DFT results

Within r²SCAN, the recoil ejection of NH2 from the surface of Si(100)-(2×1), with one NH2 and one H on each dimer, and every NH2 on the same side of the row (kick along the outward normal to the group NH2 as a whole, which has 1 N-Si bond to the surface and whose N lies 0.61 Å below the highest atom, 1.18 nm² cell at 0 K) is found to have a pre-recoil N–Si bond distance between the kicked species and the surface of 1.74 Å, a mean N-H bond length within the group (before the kick) of 1.02 Å, a net Bader charge on the group before the kick of -0.75 e and a QTAIM charge of the kicked N atom prior to the kick of -1.61 e.